Simulation summary

Compound; Space group; System; Functional; Displacement of Be from the lattice site [Å]
zincblende GaAs; F-43m, #216; Be-for-Ga substitution (Be_Ga), charge -1; r²SCAN; 0.01
4H-SiC; -; Be-for-C substitution (Be_C), 4H polytype, quasi-cubic (k) C site, charge -2; r²SCAN; 0.02
ZnInGaO4; R3m; Be on Zn's site, ordered model, neutral; r²SCAN; 0.05
C; Fd-3m; Be on C's site, charge -2; r²SCAN; 0.00